Computed values

Crystal  Space group  Case  Theory  Remark  Result
MgGa2GeN4  I-42m  N vacancy, in the growth that favours it most  r2SCAN with HSE06 band edges  -  formation energy at the VBM for charge state +3 -0.86 eV; formation energy at the VBM for charge state +2 -0.56 eV; formation energy at the VBM for charge state +1 -0.09 eV; formation energy at the VBM for charge state 0 2.72 eV; formation energy at the VBM for charge state -1 5.92 eV
2H-tungsten diselenide  -  (N_Se–V_W) defect complex  HSE06  another spin is within 0.1 eV  total magnetization for charge state q = -1 2 μ_B
monoclinic hafnium dioxide  P2₁/c  (Ca_Hf–Ti_Hf) defect complex  PBE0  the host may rearrange around Ca_Hf–Ti_Hf(+2); the host may rearrange around Ca_Hf–Ti_Hf(+1)  (2+/+) level relative to the valence band maximum 0.63 eV
β-Ga2O3  C2/m  C on O's site next to Ca on Ga's site  HSE06  the host may rearrange around C_O–Ca_Ga(+3); C_O–Ca_Ga(+3) may not be converged  binding energy E_b (isolated defects minus complex) for C_O⁴⁺ + Ca_Ga⁻ -> (C_O-Ca_Ga)³⁺ 1.39 eV
α-sodium ferrite  -  (10-11) surface plane, top layer half a plane of Na, then O  r2SCAN+U  -  μ_loc (topmost O atoms) 0.32 μ_B; μ_loc (topmost Fe atoms) 3.87 μ_B
Ge1 S2 Sc4  Cmcm  dilute N_S center  r2SCAN  with a chemical potential of -4.25 eV for the replaced atom  dissolution energy from the elemental solute -3.77 eV
calcium peroxide  C2/c  (110) surface plane, top layer CaO, then 2 O, from the bulk band edges  r2SCAN  -  CBM depth below vacuum 1.16 eV
zinc-blende GaAs  F-43m  O on As's site  HSE06  -  metastable (+/0) level relative to the valence band maximum 1.04 eV; metastable (+/0) level's depth below the conduction band minimum 0.31 eV
brannerite-type zinc metavanadate  -  Oᵢ center  HSE06  further charges may be stable  (2+/0) level relative to the valence band maximum 1.49 eV; (2+/0) level's depth below the conduction band minimum 2.49 eV; (0/2−) level relative to the valence band maximum 2.98 eV; (0/2−) level's depth below the conduction band minimum 1.01 eV
tribarium silicate  I4/mcm  V_Si center, at the allowed chemical potentials that minimize its formation energy  r2SCAN with HSE06 band edges  further charges may be stable  E_form (E_F at midgap) 0.09 eV
beta-B2O3  Cmc21  B vacancy  r2SCAN with HSE06 band edges  -  FWHM at room temperature of the luminescence from electron capture by a centre of charge -2 1.06 eV
Al2MoO6  P42/mnm  Ni on Mo's site, in the growth that favours it most  r2SCAN with HSE06 band edges  further charges may be stable  E_form (E_F at midgap) 3.93 eV
Ba1 La2 O7 Sc2  P4₂/mnm  La_Sc center  r2SCAN with HSE06 band edges  -  (+/0) level relative to the valence band maximum 0.75 eV; (+/0) level's depth below the conduction band minimum 4.58 eV
Ca2CoWO6  P21/c  (001) surface, ending in Ca2O2 over 2 O, from the bulk band edges  r2SCAN+U  -  CBM depth below vacuum 1.44 eV
CaAgO2  Cmme  (110) surface, ending in half a plane of CaAg over 2 O  r2SCAN  -  electron work function 2.74 eV
bixbyite In2O3  Ia-3  Mg on In's site next to Mg on In's site  HSE06  the host may rearrange around Mg_In–Mg_In(+1); shallow levels aren't counted  most positive stable net charge 1 e
Al2 Ba1 Te4  P4/nbm  K_Ba center  HSE06  further charges may be stable  (0/−) level relative to the valence band maximum 0.09 eV; (0/−) level's depth below the conduction band minimum 2.17 eV
rhombohedral BaBiO3  R-3  Ba migration by the vacancy mechanism, charge: 2, path: the easiest  HSE06 on a learned potential's paths  -  migration energy ΔE_m 1.97 eV
Br11 Cs1 Nb4  Pmma  Te_Br center, Wyckoff 4j, x = 0.09, y = 0.5, z = 0.22  r2SCAN+rVV10 with HSE06 band edges  -  (+/0) level relative to the valence band maximum 0.07 eV; (+/0) level's depth below the conduction band minimum 1.02 eV; (0/−) level relative to the valence band maximum 0.92 eV; (0/−) level's depth below the conduction band minimum 0.18 eV
Ag1 Si1 Y1  P-62m  (0001) surface plane, top layer Ag₃Si₂, then Y₃Si and, on the other side, top layer Y₃Si, then Ag₃Si₂  r2SCAN  -  surface energy averaged over both terminations 1.75 J/m²; mean surface stress (f_xx + f_yy)/2 (tension positive) 1.1 N/m
Au1 S2 Y1  R-3m  F_S center  HSE06  -  (+/0) level relative to the valence band maximum 1.93 eV; (+/0) level's depth below the conduction band minimum 0.83 eV; (0/−) level relative to the valence band maximum 1.94 eV; (0/−) level's depth below the conduction band minimum 0.82 eV
BiZr2O2  I4/mmm  (101) surface, ending in half a plane of Bi over O  r2SCAN  -  surface formation energy 1.14 J/m²
Ag3 Ga2 In1 Se6  I-4  (103) surface plane, top layer 3 Ag, then Se, from the bulk band edges  HSE06  -  valence band maximum below the vacuum level 5.81 eV
rhombohedral lanthanum aluminum oxide  R-3c  diffusion of interstitial iron, q = +3, unpaired electrons: 3  r2SCAN  -  E_mig along [1 2 -1] 2.13 eV; activation barrier for 3D migration (upper bound) 2.23 eV
Cu2MnAl Heusler alloy  Fm-3m  dilute Sb solute  r2SCAN  it replaces Al; with a chemical potential of -0.54 eV for the replaced atom  dissolution energy from the elemental solute 0.80 eV
MnPO4·H2O  C2/c  (111) surface, ending in O over O  r2SCAN+U  -  μ_loc (topmost Mn atoms) 3.33 μ_B
groatite (NaCaMn₂(HPO₄)₂(PO₄))  -  (010) surface plane, top layer Na, then half a plane of H₄O₄ and 2 O  r2SCAN+U  -  surface formation energy 0.63 J/m²
MgGeN2  I-42d  Al on Ge's site  r2SCAN with HSE06 band edges  further charges may be stable  FWHM at room temperature of the luminescence from electron capture by a centre of charge 0 0.51 eV
Bi2 Gd1 I1 O4  P4/mmm  (001) surface plane, top layer half a plane of I, then Bi, from the bulk band edges  HSE06  -  CBM depth below vacuum 5.03 eV
Ba4Ir3O10  P21/c  neutral Ba vacancy, site 4e at 0.08 0.14 0.54, Ba-rich  r2SCAN  -  defect formation energy 6.13 eV
Bi1 Ca1 F1 S2  P4/nmm  -  r2SCAN+rVV10  -  exfoliation energy 34.4 meV Å⁻²; exfoliation energy E_exf 53 meV per atom; monolayer IP 5.03 eV; electron affinity (EA) of a single layer 4.05 eV
Ag5 Sr1  P6/mmm  (10-11) surface plane, top layer half a plane of Ag, then SrAg₂  r2SCAN  -  electron work function 3.35 eV